Compound & System & Theory & Remark & Result \\
\hline
perovskite SrTiO₃ with 1 In_Ti and 1 Nb_Ti substitutions in 4 formula units & lowest arrangement found, stress-free, space group P1, pseudocubic axes a ≤ b ≤ c, single domain at 0 K and fixed strain & LDA & the same calculation in r2SCAN+rVV10 missed its lab check; a very soft mode makes the permittivity uncertain along one axis; functionals disagree on how polar it is; the cell is polar, so this may be a frozen ferroelectric's response; omits the quantum motion that keeps real SrTiO3 non-polar & lowest principal static dielectric constant 103; middle eigenvalue of ε_static 125; largest principal component of the total (electronic + ionic) static dielectric tensor 215 \\
TiO₂ in the rutile structure with Y on 2 of the Ti sites and 1 O site left vacant in 8 formula units & lowest arrangement found, (101) film clamped to the lattice of SnO2, space group P1, the ideal rutile cell's axes, single domain at 0 K and fixed strain & GGA-PBEsol & the same calculation in r2SCAN+rVV10 missed its lab check; undoped rutile TiO2 comes out much too soft & lowest principal static dielectric constant 14.2; middle eigenvalue of ε_static 44.3; largest principal component of the total (electronic + ionic) static dielectric tensor 50.7 \\
rutile-phase TiO₂ containing 2 Ta in place of Ti and 2 N in place of O per 8 formula units & lowest arrangement found, stress-free, space group P1, the ideal rutile cell's axes a ≤ b, single domain at 0 K and fixed strain & GGA-PBEsol & the same calculation in r2SCAN+rVV10 missed its lab check; the cell is polar, so this may be a frozen ferroelectric's response; undoped rutile TiO2 comes out much too soft & lowest principal static dielectric constant 117; middle eigenvalue of ε_static 161; largest principal component of the total (electronic + ionic) static dielectric tensor 225 \\
rutile polymorph of TiO₂ & (111) film at -1% biaxial strain, space group C2/m, the ideal rutile cell's axes a ≤ b, single domain at 0 K and fixed strain & LDA & the same calculation in r2SCAN+rVV10 missed its lab check; functionals disagree over twofold along one direction; undoped rutile TiO2 comes out much too soft & lowest principal static dielectric constant 127; middle eigenvalue of ε_static 184; largest principal component of the total (electronic + ionic) static dielectric tensor 288 \\
rutile TiO2 with 2 Sc for Ti and 1 O vacancy in 8 formula units & lowest arrangement found, (101) film clamped to the lattice of RuO2, space group P1, the ideal rutile cell's axes, single domain at 0 K and fixed strain & GGA-PBEsol & the same calculation in r2SCAN+rVV10 missed its lab check; undoped rutile TiO2 comes out much too soft & lowest principal static dielectric constant 22.3; middle eigenvalue of ε_static 40.4; largest principal component of the total (electronic + ionic) static dielectric tensor 51.8 \\
rutile TiO2 with 1 Ca for Ti and 2 interstitial H in 16 formula units & lowest arrangement found, stress-free, space group P1, the ideal rutile cell's axes a ≤ b, single domain at 0 K and fixed strain & LDA & the same calculation in r2SCAN+rVV10 missed its lab check; the rutile cell can't hold a distortion that may lower it; undoped rutile TiO2 comes out much too soft & lowest principal static dielectric constant 84.7; middle eigenvalue of ε_static 104; largest principal component of the total (electronic + ionic) static dielectric tensor 142 \\
layered Ruddlesden-Popper perovskite Sr₃Ti₂O₇ & (001) film at +2% biaxial strain, space group Cmc21, the ideal Ruddlesden-Popper cell's axes a ≤ b, single domain at 0 K and fixed strain & LDA & the same calculation in r2SCAN+rVV10 missed its lab check; functionals give different space groups; the cell is polar, so this may be a frozen ferroelectric's response & lowest principal static dielectric constant 22.9; middle eigenvalue of ε_static 120; largest principal component of the total (electronic + ionic) static dielectric tensor 166 \\
layered Ruddlesden-Popper perovskite Sr₃Ti₂O₇ & (001) film clamped to the lattice of SrRuO3, space group I4/mmm, the ideal Ruddlesden-Popper cell's axes a ≤ b, single domain at 0 K and fixed strain & LDA & the same calculation in r2SCAN+rVV10 missed its lab check & lowest principal static dielectric constant 26.1; middle eigenvalue of ε_static 157; largest principal component of the total (electronic + ionic) static dielectric tensor 164 \\
perovskite SrHfO₃ with 1 Ga_Hf and 1 Ta_Hf substitutions in 8 formula units & lowest arrangement found, stress-free, space group P-1, pseudocubic axes a ≤ b ≤ c, single domain at 0 K and fixed strain & LDA & the same calculation in r2SCAN+rVV10 missed its lab check & lowest principal static dielectric constant 26.3; middle eigenvalue of ε_static 28.6; largest principal component of the total (electronic + ionic) static dielectric tensor 37.1 \\
(Bi, Ta) co-doped rutile TiO₂ with 1 Bi and 1 Ta on Ti sites in 8 formula units & lowest arrangement found, stress-free, space group Cm, the ideal rutile cell's axes a ≤ b, single domain at 0 K and fixed strain & r2SCAN+rVV10 with PBEsol's Born charges and ε∞ & this method missed its lab check; the cell is polar, so this may be a frozen ferroelectric's response; undoped rutile TiO2 comes out much too soft & lowest principal static dielectric constant 49.4; middle eigenvalue of ε_static 75.7; largest principal component of the total (electronic + ionic) static dielectric tensor 76.4 \\
rutile-type TiO₂ with 1 Sn substituted for Ti per 16 formula units & stress-free, space group Fmmm, the ideal rutile cell's axes a ≤ b, single domain at 0 K and fixed strain & r2SCAN+rVV10 with PBEsol's Born charges and ε∞ & this method missed its lab check; functionals disagree over twofold along one direction; functionals disagree on whether it's polar; undoped rutile TiO2 comes out much too soft & lowest principal static dielectric constant 455; middle eigenvalue of ε_static 520; largest principal component of the total (electronic + ionic) static dielectric tensor 700 \\
rock-salt MgO with 2 Be for Mg in 16 formula units & one quasi-random cell, (111) film at -2% biaxial strain, space group P1, pseudocubic axes a ≤ b ≤ c, single domain at 0 K and fixed strain & r2SCAN+rVV10 with PBEsol's Born charges and ε∞ & this method missed its lab check; r2SCAN+rVV10 misses the rise in permittivity seen in real (Be,Mg)O films & lowest principal static dielectric constant 8.79; middle eigenvalue of ε_static 9.71; largest principal component of the total (electronic + ionic) static dielectric tensor 9.97 \\
anatase TiO₂:Bi (2 Bi replacing Ti, 1 O vacancy, 16-formula-unit cell) & lowest arrangement found, stress-free, space group P-1, the ideal anatase cell's axes a ≤ b, single domain at 0 K and fixed strain & r2SCAN+rVV10 with PBEsol's Born charges and ε∞ & this method missed its lab check; the anatase cell is partly reconstructed & lowest principal static dielectric constant 27.6; middle eigenvalue of ε_static 36.4; largest principal component of the total (electronic + ionic) static dielectric tensor 49.6 \\
perovskite SrTiO3 & (110) film at +0.5% biaxial strain, space group Cc, pseudocubic axes a ≤ b, single domain at 0 K and fixed strain & LDA & the same calculation in r2SCAN+rVV10 missed its lab check; a very soft mode makes the permittivity uncertain normal to the film; functionals disagree over twofold along one direction; functionals disagree on how polar it is; the cell is polar, so this may be a frozen ferroelectric's response; its symmetry isn't settled; omits the quantum motion that keeps real SrTiO3 non-polar & lowest principal static dielectric constant 660; middle eigenvalue of ε_static 2490; largest principal component of the total (electronic + ionic) static dielectric tensor 6150 \\
SrTiO₃ perovskite with 2 Al on Ti sites and 1 oxygen vacancy per 8 f.u. & lowest arrangement found, stress-free, space group Amm2, pseudocubic axes a ≤ b ≤ c, single domain at 0 K and fixed strain & r2SCAN+rVV10 with PBEsol's Born charges and ε∞ & this method missed its lab check; functionals disagree over twofold along one direction; its symmetry isn't settled; omits the quantum motion that keeps real SrTiO3 non-polar & lowest principal static dielectric constant 102; lower bound on the middle principal static permittivity 83.0; largest principal component of the total (electronic + ionic) static dielectric tensor 385 \\
Ruddlesden-Popper-type Sr₄Ti₃O₁₀ with 2 La and 2 Al substituting for Sr and Ti, respectively, per 2 formula units & lowest arrangement found, stress-free, space group C2, the ideal Ruddlesden-Popper cell's axes a ≤ b, single domain at 0 K and fixed strain & r2SCAN+rVV10 with PBEsol's Born charges and ε∞ & this method missed its lab check; functionals disagree on whether it's polar & lowest principal static dielectric constant 23.8; middle eigenvalue of ε_static 50.1; largest principal component of the total (electronic + ionic) static dielectric tensor 50.3 \\